First-principles data

| formula | space group | system | functional | remark | result |
|---|---|---|---|---|---|
| the gas-phase dissociation ReH3⁺ → ReH2⁺ + H | - | - | ωB97M-V//ωB97X-D3(BJ) | not checked against measurements | dissociation energy at 0 K 2.52 eV |
| alpha-tellurium(IV) oxide | P41212 | W on the Te site (W_Te) | r2SCAN with HSE06 band edges | a further charge may be stable | highest stable charge 2 e; lowest stable charge 0.00 e |
| a shorted capacitor of wurtzite AlN (0001) between NbN(110) electrodes | - | 8 cation planes thick, rock-salt NbN strained to fit the film, abrupt single-domain model, planes counted from the interface that the polarization points away from | r2SCAN+rVV10 | not checked against measurements | out-of-plane polar cation-anion offset in cation plane 7 0.58 Å; out-of-plane polar cation-anion offset in cation plane 8 0.60 Å |
| amorphous organosilicate dielectric (SiCOH) averaging 0.67 methyl groups per silicon atom (simulated as Si27C18O45H54) | - | one NH3 molecule, most stable site in a single supercell, center 1.19 Å from the nearest unperturbed host atom, shortest guest–host distance d(H–H) = 2.44 Å, static | r2SCAN+rVV10 | the glass is a bond-switching model | harmonic wavenumber of the guest with the glass held still (7th highest mode) 290 cm-1; harmonic wavenumber of the guest with the glass held still (8th highest mode) 210 cm-1; harmonic wavenumber of the guest with the glass held still (9th highest mode) 150 cm-1; harmonic wavenumber of the guest with the glass held still (10th highest mode) 100 cm-1; harmonic wavenumber of the guest with the glass held still (11th highest mode) 90 cm-1 |
| Ag cluster with 5 atoms on Al(111) | - | lowest total energy among the structures sampled, no cluster-surface reaction | RPBE | the same calculation in r2SCAN+rVV10 missed its lab check | binding energy per atom against isolated adatoms (positive if bound) 0.19 eV; energy to detach one atom as an isolated adatom 0.30 eV; energy per atom relative to the bulk metal 0.07 eV; binding energy per atom against free atoms (positive if bound) 1.95 eV; energy to split into adsorbed clusters of 3 and 2 atoms 0.32 eV |
| copper (Cu) | Fm-3m | substitutional Os on the Cu site at the (111) extrinsic stacking fault | DFT (r2SCAN) | not checked against measurements | segregation energy (on the site nearest the fault plane, negative if bound) 0.036 eV; segregation energy (on the lowest site near the fault, negative if bound) 0.014 eV |
| β-Si3N4(0001) with 6.0 NH2 and 6.0 NH per nm² | - | surface N atom (bonded to 3 H and Si; donating an H bond to N, donating an H bond to O; level with the adsorbate-free surface's top heavy atom) beside reacted CF3COOH (split into C2F3O2 (with no bond to the surface) and H (on N)), coverage 0.67 per nm² | PBEsol ΔSCF on r2SCAN+rVV10 geometries | its lab check passed, but had no case like this; other products may be lower | core-level N 1s binding energy (from the vacuum level of the adsorbate-free surface, calibrated to one measured line) 404.16 eV; core-level N 1s binding-energy shift (relative to the substrate's own line) 3.61 eV |
| Si(111), with one H on each top Si atom | - | etch step (*Si)3SiF + H2O2(g) → (*Si)2SiF(OH) + *Si(OH) (H2O2 breaking the Si-Si back bond), 1.15 nm² cell | RPBE//r2SCAN+rVV10 | not checked against measurements | reaction energy (from the separated reactants to the product) -2.52 eV |
| BH2 adsorbate on Rh(111) | - | - | rev-vdW-DF2 | - | shortest bond from adsorbate B to surface Rh 2.08 Å; shortest bond from adsorbate H to surface Rh 1.63 Å; longest B-H bond length within the adsorbate 1.51 Å |
| CO2/m-HfO2(-111) (clean surface) | - | not dissociated, surface concentration 0.76E14 cm-2 | HSE06-D3//r2SCAN+rVV10 | - | adsorption energy (negative if bound) -1.42 eV |
| a bilayer of H-WSTe (Te-W-S from the bottom) on WSe2 in AbA BcB stacking | - | sites lettered from the bottom, anions in capitals, strained to a common lattice | HSE06-D3(BJ) on r2SCAN+rVV10 geometries | not checked against measurements | electrostatic potential step (vacuum above minus below) -1474.0 mV |
| N2H4 adsorbed on TiN(111), with a full layer of O in the places of the next N | - | coverage 1.08 per nm², intact | vdW-DF2 | the slab relaxes otherwise than in r2SCAN+rVV10; an idealized termination | shortest bond from adsorbate N to surface Ti 2.18 Å |
| aqueous equilibrium [TeO(OH)5]⁻ + C6H8O7 ⇌ [Te(C6H5O7)(OH)4]⁻ + 2 H2O | - | ligand, in any protonation state: citrate | ωB97M-V/SMD//B3LYP-D4 with 12 explicit outer waters | not checked against measurements, and ωB97M-V/SMD's mean absolute error on binding constants is 1.8 log units | log10 of the equilibrium constant at 25 °C 1.4; standard Gibbs energy of reaction at 25 °C -8.2 kJ/mol |
| Y- and Ta-codoped o-Hf0.5Zr0.5O2 (Pca2₁), Y at 12.5% and Ta at 12.5% of the cation sublattice | - | σ = 0, one Hf12Zr12Y4Ta4O64 SQS supercell, coherent polarization reversal with polar/spacer layer exchange | r2SCAN+rVV10 | this method missed its lab check; another path to the same state is lower; real films switch at far lower fields | intrinsic coercive field from the path's steepest slope (forward) 12.3 MV/cm; intrinsic coercive field from the path's steepest slope (backward) 13.3 MV/cm |
| red copper oxide (Cu2O) | Pn-3m | Co interstitial (Co_i), growth conditions chosen to minimise the dopant's formation energy, Co chemical potential -1.34 eV referenced to the element | r2SCAN with HSE06 band edges | a lower state may be missing; the defect may not keep this charge in a larger cell; not checked against measurements | formation energy with Fermi level at valence band top (charge +2) 3.05 eV |
| the transition state of the gas-phase insertion MoO2Cl2 + SiF2 → MoO2(SiClF2)Cl | - | singlet path | ωB97X-D3(BJ) | - | Mo-Cl distance (breaking bond) 2.26 Å; Mo-Cl Mayer bond order (breaking bond) 1.00; Mo-Si distance (forming bond) 2.97 Å; Mo-Si Mayer bond order (forming bond) 0.39; Si-Cl distance (forming bond) 3.44 Å; Si-Cl Mayer bond order (forming bond) 0.00 |
| surface reaction OCCHCO_ads → CHCO_ads + CO_ads over Ru(10-11) | - | - | harmonic transition-state theory on optB88-vdW//rev-vdW-DF2 | the same calculation in rev-vdW-DF2 missed its lab check on barriers | log10 of the forward rate constant in s⁻¹ (200 °C) 4.5; log10 of the forward rate constant in s⁻¹ (300 °C) 6.1; log10 of the forward rate constant in s⁻¹ (400 °C) 7.3; log10 of the backward rate constant in s⁻¹ (300 °C, per site at unit coverages) 1.7 |
| fluorinated monoclinic ZrO2(-111), with 18.0 F per nm² | - | reaction ZrBr* + 3 F* → Zr vacancy + ZrF3Br(g) at a top Zr atom (originally bonded to already come out onto the surface, 6.4 Å from its site, and has 6 F), in a rebuilt form of the surface, 1.33 nm² cell | ωB97M-V//r2SCAN+rVV10 | not checked against measurements; a state may be metastable; the surface has many rebuilt forms, and lower ones may exist; the surface is metastable, as it has a lower form | desorption energy of the etch product 2.52 eV |
| InGaZnO4 in the amorphous state | - | O atom (neighbours Zn at 1.87 Å (which has 4 O), Ga at 1.89 Å (4 O), In at 2.21 Å (6 O); 2.16 Å from the defect) at an O vacancy holding two H (charge 0; as two H on metals; the missing O was bonded to 1 In and 2 Ga; nearest metals Ga at 2.0 Å, Ga at 2.0 Å, In at 2.4 Å, Zn at 2.9 Å and Zn at 3.0 Å) | HSE06 on r2SCAN geometries | such values missed their lab check; a learned potential made the glass | quadrupole coupling C_Q of ¹⁷O 4.43 MHz; field-gradient asymmetry η 0.12 |
| wurtzite AlN co-doped with Mg (16.7% of cation sites) and Si (16.7% of cation sites) | - | (0001) epitaxial film, 0% biaxial strain, alloy modeled by one Al32Mg8Si8N48 SQS | r2SCAN+rVV10 | not checked against measurements | longitudinal sound speed along c at open circuit 10.75 km/s |
| Cu cluster with 4 atoms on Ir(111) | - | unreacted with the surface | RPBE | the same calculation in r2SCAN+rVV10 missed its lab check | energy of the heaped or upright form less the flat-lying form 0.54 eV |
| 4H-SiC | P63mc | vacancy on C's site, 4H polytype, hexagonal (h) C site, charge +2 | HSE06 (partly with r2SCAN force constants) + T-matrix | not checked against measurements; the defect's scattering is probably a little low; a weak resonance can come from the cell's size; from a small supercell, whose images affect the defect strongly; a lower structure may have been missed; this charge state may not be the stable one | resonant phonon-scattering frequency 5.4 THz |
| one Li atom on free-standing monolayer 1H-MoS2 with two S vacancies, one in each face and as close as they can be | - | - | RPBE on r2SCAN+rVV10 geometries | the same calculation in r2SCAN+rVV10 missed its lab check | binding energy (at its deepest site, against the free atom, positive if bound) 2.21 eV; energy relative to an adatom on the pristine sheet (at its deepest site) -0.80 eV |
| alpha-cristobalite SiO2 (101) surface carrying 4.9 × 10¹⁴ single silanols/cm² | - | band of the skeletal bend at Mo bonded to three N and O (mixed with the skeletal bend at C bonded to three C and N; Mo-N stretch of N bonded to C and Mo; the higher in wavenumber of 2 such; one mode per cell) at the reacting site after the step O-H* + Mo(NtBu)2(NMe2)2 → O-Mo(NtBu)2(NMe2)* + HNMe2, slab model with a cell area of 1.6 nm² | r2SCAN+rVV10 | not checked against measurements; the product may have lower forms | infrared intensity (per cell, field normal to the surface) 4.6 km/mol |